Simulation summary

crystal & space group & system & method & remark & result \\
\hline
orthorhombic In$_{2}$Te$_{2}$S & Imm2 & electrons in the conduction band & r2SCAN with spin–orbit coupling & - & Seebeck coefficient at 900 K (doping 1e+18 per cm³) -551 μV/K; Seebeck coefficient at 900 K (doping 1e+19 per cm³) -364 μV/K; Seebeck coefficient at 900 K (doping 1e+20 per cm³) -222 μV/K; Seebeck coefficient at 900 K (doping 1e+21 per cm³) -100 μV/K \\
tetragonal Ag$_{3}$AsSe$_{4}$ & I$\bar{4}$2m & electrons in the conduction band & r2SCAN with spin–orbit coupling & The undoped crystal's own electrons and holes change the coefficient by 10 μV/K or more up to 10¹⁸ per cm³ at 300 K, up to 10¹⁹ at 600 K and up to 10²⁰ at 900 K, and the second set's often at heavier doping and lower temperature too. Those values hang on the gap, and on giving electrons and holes the same relaxation time. r2SCAN usually makes a gap too narrow. HSE06 gives these bands a gap of 0.56 eV & Seebeck coefficient at 900 K (doping 1e+18 per cm³) -49 μV/K; Seebeck coefficient at 900 K (doping 1e+19 per cm³) -72 μV/K; Seebeck coefficient at 900 K (doping 1e+20 per cm³) -148 μV/K \\
orthorhombic TaRhSr$_{4}$O$_{8}$ & Cmmm & electrons in the conduction band & HSE06 with spin–orbit coupling & - & Seebeck coefficient at 900 K (doping 1e+18 per cm³) -613 μV/K; Seebeck coefficient at 900 K (doping 1e+19 per cm³) -415 μV/K; Seebeck coefficient at 900 K (doping 1e+20 per cm³) -220 μV/K; Seebeck coefficient at 900 K (doping 1e+21 per cm³) -86 μV/K \\
cubic Ca$_{6}$Ge$_{2}$O & Fm$\bar{3}$m & electrons in the conduction band & r2SCAN with spin–orbit coupling & The undoped crystal's own electrons and holes change the coefficient by 10 μV/K or more up to 10¹⁸ per cm³ at 600 K and up to 10¹⁹ at 900 K, and the second set's often at heavier doping and lower temperature too. Those values hang on the gap, and on giving electrons and holes the same relaxation time. r2SCAN usually makes a gap too narrow. HSE06 gives these bands a gap of 0.79 eV & Seebeck coefficient at 900 K (doping 1e+18 per cm³) -267 μV/K; Seebeck coefficient at 900 K (doping 1e+19 per cm³) -274 μV/K; Seebeck coefficient at 900 K (doping 1e+20 per cm³) -167 μV/K; Seebeck coefficient at 900 K (doping 1e+21 per cm³) -96 μV/K \\
orthorhombic Zn$_{2}$NI & Pnma & electrons in the conduction band & HSE06 with spin–orbit coupling & - & Seebeck coefficient at 900 K (doping 1e+18 per cm³) -434 μV/K; Seebeck coefficient at 900 K (doping 1e+19 per cm³) -241 μV/K; Seebeck coefficient at 900 K (doping 1e+20 per cm³) -88 μV/K \\
tetragonal NbGaSr$_{2}$O$_{6}$ & I4/m & positive charge carriers (holes) & r2SCAN with spin–orbit coupling & - & Seebeck coefficient at 900 K (doping 1e+18 per cm³) 842 μV/K; Seebeck coefficient at 900 K (doping 1e+19 per cm³) 644 μV/K; Seebeck coefficient at 900 K (doping 1e+20 per cm³) 446 μV/K; Seebeck coefficient at 900 K (doping 1e+21 per cm³) 249 μV/K \\
rhombohedral Au$_{3}$AsS$_{3}$ & R3c & electrons in the conduction band & HSE06 with spin–orbit coupling & - & Seebeck coefficient at 900 K (doping 1e+18 per cm³) -662 μV/K; Seebeck coefficient at 900 K (doping 1e+19 per cm³) -464 μV/K; Seebeck coefficient at 900 K (doping 1e+20 per cm³) -272 μV/K; Seebeck coefficient at 900 K (doping 1e+21 per cm³) -96 μV/K \\
monoclinic Al$_{2}$Ag$_{2}$TeS$_{3}$ & C2 & positive charge carriers (holes) & HSE06 with spin–orbit coupling & - & Seebeck coefficient at 900 K (doping 1e+18 per cm³) 809 μV/K; Seebeck coefficient at 900 K (doping 1e+19 per cm³) 611 μV/K; Seebeck coefficient at 900 K (doping 1e+20 per cm³) 412 μV/K; Seebeck coefficient at 900 K (doping 1e+21 per cm³) 213 μV/K \\
scheelite-type ReAgO$_{4}$ & - & electrons in the conduction band & HSE06 with spin–orbit coupling & - & Seebeck coefficient at 900 K (doping 1e+18 per cm³) -713 μV/K; Seebeck coefficient at 900 K (doping 1e+19 per cm³) -515 μV/K; Seebeck coefficient at 900 K (doping 1e+20 per cm³) -318 μV/K; Seebeck coefficient at 900 K (doping 1e+21 per cm³) -134 μV/K \\
Y2Zr8O19 & P-4m2 & holes & HSE06 with spin–orbit coupling & The holes are so heavy that they may hop rather than move in bands, which the calculation assumes & Seebeck coefficient at 900 K (doping 1e+18 per cm³) 789 μV/K; Seebeck coefficient at 900 K (doping 1e+19 per cm³) 591 μV/K; Seebeck coefficient at 900 K (doping 1e+20 per cm³) 393 μV/K; Seebeck coefficient at 900 K (doping 1e+21 per cm³) 193 μV/K \\
bismuthinite (Bi2S3) & Pnma & electrons & r2SCAN with spin–orbit coupling & The undoped crystal's own electrons and holes change the coefficient by 10 μV/K or more up to 10¹⁸ per cm³ at 900 K, and the second set's often at heavier doping and lower temperature too. Those values hang on the gap, and on giving electrons and holes the same relaxation time. r2SCAN usually makes a gap too narrow. HSE06 gives these bands a gap of 1.46 eV & Seebeck coefficient at 900 K (doping 1e+18 per cm³) -586 μV/K; Seebeck coefficient at 900 K (doping 1e+19 per cm³) -414 μV/K; Seebeck coefficient at 900 K (doping 1e+20 per cm³) -221 μV/K; Seebeck coefficient at 900 K (doping 1e+21 per cm³) -75 μV/K \\
Ba2Ag2TeSF2 & P4mm & holes & r2SCAN with spin–orbit coupling & - & Seebeck coefficient at 900 K (doping 1e+18 per cm³) 661 μV/K; Seebeck coefficient at 900 K (doping 1e+19 per cm³) 463 μV/K; Seebeck coefficient at 900 K (doping 1e+20 per cm³) 271 μV/K; Seebeck coefficient at 900 K (doping 1e+21 per cm³) 125 μV/K \\
orthorhombic InCu$_{3}$BaS$_{4}$ & Ama2 & positive charge carriers (holes) & HSE06 with spin–orbit coupling & - & Seebeck coefficient at 900 K (doping 1e+18 per cm³) 729 μV/K; Seebeck coefficient at 900 K (doping 1e+19 per cm³) 531 μV/K; Seebeck coefficient at 900 K (doping 1e+20 per cm³) 333 μV/K; Seebeck coefficient at 900 K (doping 1e+21 per cm³) 140 μV/K \\
orthorhombic Sr$_{4}$AsNTe & Cmcm & positive charge carriers (holes) & r2SCAN with spin–orbit coupling & The undoped crystal's own electrons and holes change the coefficient by 10 μV/K or more up to 10¹⁸ per cm³ at 600 K and up to 10¹⁹ at 900 K, and the second set's often at heavier doping and lower temperature too. Those values hang on the gap, and on giving electrons and holes the same relaxation time. r2SCAN usually makes a gap too narrow. HSE06 gives these bands a gap of 1.13 eV & Seebeck coefficient at 900 K (doping 1e+18 per cm³) 120 μV/K; Seebeck coefficient at 900 K (doping 1e+19 per cm³) 447 μV/K; Seebeck coefficient at 900 K (doping 1e+20 per cm³) 278 μV/K; Seebeck coefficient at 900 K (doping 1e+21 per cm³) 112 μV/K \\
Rb2Be2Si2O7 & Pnn2 & electrons & HSE06 with spin–orbit coupling & - & Seebeck coefficient at 900 K (doping 1e+18 per cm³) -545 μV/K; Seebeck coefficient at 900 K (doping 1e+19 per cm³) -348 μV/K; Seebeck coefficient at 900 K (doping 1e+20 per cm³) -165 μV/K \\
HfTiO4 & P2/c & holes & r2SCAN with spin–orbit coupling & - & Seebeck coefficient at 900 K (doping 1e+18 per cm³) 863 μV/K; Seebeck coefficient at 900 K (doping 1e+19 per cm³) 664 μV/K; Seebeck coefficient at 900 K (doping 1e+20 per cm³) 467 μV/K; Seebeck coefficient at 900 K (doping 1e+21 per cm³) 276 μV/K \\
CuAu-ordered AlCuSe$_{2}$ & - & positive charge carriers (holes) & HSE06 with spin–orbit coupling & - & Seebeck coefficient at 900 K (doping 1e+18 per cm³) 691 μV/K; Seebeck coefficient at 900 K (doping 1e+19 per cm³) 494 μV/K; Seebeck coefficient at 900 K (doping 1e+20 per cm³) 303 μV/K; Seebeck coefficient at 900 K (doping 1e+21 per cm³) 143 μV/K \\
Sr4ZnRe2O12 & R-3m & holes & r2SCAN with spin–orbit coupling & - & Seebeck coefficient at 900 K (doping 1e+18 per cm³) 842 μV/K; Seebeck coefficient at 900 K (doping 1e+19 per cm³) 644 μV/K; Seebeck coefficient at 900 K (doping 1e+20 per cm³) 445 μV/K; Seebeck coefficient at 900 K (doping 1e+21 per cm³) 246 μV/K \\
tetragonal InBa$_{2}$O$_{3}$F & P4/nmm & electrons in the conduction band & HSE06 with spin–orbit coupling & - & Seebeck coefficient at 900 K (doping 1e+18 per cm³) -527 μV/K; Seebeck coefficient at 900 K (doping 1e+19 per cm³) -331 μV/K; Seebeck coefficient at 900 K (doping 1e+20 per cm³) -156 μV/K \\
orthorhombic Sn$_{2}$Ba$_{3}$O$_{7}$ & Cmmm & positive charge carriers (holes) & r2SCAN with spin–orbit coupling & - & Seebeck coefficient at 900 K (doping 1e+18 per cm³) 855 μV/K; Seebeck coefficient at 900 K (doping 1e+19 per cm³) 657 μV/K; Seebeck coefficient at 900 K (doping 1e+20 per cm³) 459 μV/K; Seebeck coefficient at 900 K (doping 1e+21 per cm³) 267 μV/K \\
tetragonal BeCd$_{4}$Se$_{5}$ & I$\bar{4}$ & electrons in the conduction band & r2SCAN with spin–orbit coupling & - & Seebeck coefficient at 900 K (doping 1e+18 per cm³) -384 μV/K; Seebeck coefficient at 900 K (doping 1e+19 per cm³) -197 μV/K; Seebeck coefficient at 900 K (doping 1e+20 per cm³) -69 μV/K \\
dolomite CaMgC$_{2}$O$_{6}$ & R$\bar{3}$ & positive charge carriers (holes) & r2SCAN with spin–orbit coupling & The holes are so heavy that they may hop rather than move in bands, which the calculation assumes & Seebeck coefficient at 900 K (doping 1e+18 per cm³) 900 μV/K; Seebeck coefficient at 900 K (doping 1e+19 per cm³) 702 μV/K; Seebeck coefficient at 900 K (doping 1e+20 per cm³) 503 μV/K; Seebeck coefficient at 900 K (doping 1e+21 per cm³) 303 μV/K \\
trigonal Zn$_{2}$Ba$_{2}$O$_{2}$TeSe & P3m1 & electrons in the conduction band & HSE06 with spin–orbit coupling & - & Seebeck coefficient at 900 K (doping 1e+18 per cm³) -489 μV/K; Seebeck coefficient at 900 K (doping 1e+19 per cm³) -293 μV/K; Seebeck coefficient at 900 K (doping 1e+20 per cm³) -110 μV/K \\
nitratine (NaNO$_{3}$) & - & positive charge carriers (holes) & HSE06 with spin–orbit coupling & The holes are so heavy that they may hop rather than move in bands, which the calculation assumes & Seebeck coefficient at 900 K (doping 1e+18 per cm³) 918 μV/K; Seebeck coefficient at 900 K (doping 1e+19 per cm³) 720 μV/K; Seebeck coefficient at 900 K (doping 1e+20 per cm³) 521 μV/K; Seebeck coefficient at 900 K (doping 1e+21 per cm³) 321 μV/K \\